Computed values

With rev-vdW-DF2, we obtain for Pt(MeCp)Me3 adsorbed on Mo(110), with half a layer of O in threefold hollows (2×1) (coverage 0.89 per nm², intact) (remark: not checked against measurements) an adsorbate binding energy E<sub>b</sub> (more negative = stronger binding) of -0.84 eV.

With RPBE-D3//r2SCAN+rVV10, we obtain for PCl<sub>3</sub> adsorbate on a hydroxylated monoclinic HfO<sub>2</sub>(-111) surface with terminal and bridging OH coverages of 2.3 and 2.3 per nm², respectively (molecularly adsorbed at 0.76 per nm²) (remark: not checked against measurements; at best metastable, as a reacted form is lower in r2SCAN+rVV10) an adsorbate binding energy E<sub>b</sub> (more negative = stronger binding) of -0.62 eV.

With r2SCAN+rVV10, we obtain for SeEt2 adsorbed on hydroxylated α-Al2O3(0001), with 15.3 bridging OH per nm² (coverage 0.73 per nm², intact) (remark: not checked against measurements) an adsorbate binding energy E<sub>b</sub> (more negative = stronger binding) of -0.70 eV.

Calculations on benzaldehyde adsorbed on β-Si3N4(0001) with 6.0 NH2 and 6.0 NH per nm² (coverage 0.67 per nm², intact) with ωB97M-V//r2SCAN+rVV10 (remark: not checked against measurements) yield an adsorbate binding energy E<sub>b</sub> (more negative = stronger binding) of -0.59 eV.

With rev-vdW-DF2//r2SCAN+rVV10, we obtain for HCOOH adsorbed on α-quartz SiO2(0001) with 9.7 geminal silanols per nm² (coverage 0.70 per nm², intact) (remark: the same calculation in r2SCAN+rVV10 missed its lab check) an adsorbate binding energy E<sub>b</sub> (more negative = stronger binding) of -0.56 eV.

With ωB97M-V//r2SCAN+rVV10, we obtain for GaMe3 adsorbed on Si0.5Ge0.5(100)-(2×1), with one H on each dimer atom (molecularly adsorbed at 0.82 per nm²) (remark: not checked against measurements; one random arrangement of the alloy; at best metastable, as a reacted form is lower in r2SCAN+rVV10) an adsorbate binding energy E<sub>b</sub> (more negative = stronger binding) of -0.54 eV.

Calculations on iPrOH adsorbed on hydroxylated anatase TiO2(001), with 4.7 terminal OH per nm² (coverage 0.78 per nm², intact) with rev-vdW-DF2//r2SCAN+rVV10 (remark: not checked against measurements; the real surface's reconstruction is left out) yield an adsorbate binding energy E<sub>b</sub> (more negative = stronger binding) of -0.76 eV.

Calculations on SnCl<sub>4</sub> adsorbate on TiN(111) capped with a saturated NH layer in place of the next N layer (molecularly adsorbed at 1.08 per nm²) with r2SCAN+rVV10 (remark: not checked against measurements; an idealized termination; at best metastable, as a reacted form is lower in r2SCAN+rVV10) yield an adsorbate binding energy E<sub>b</sub> (more negative = stronger binding) of -1.48 eV.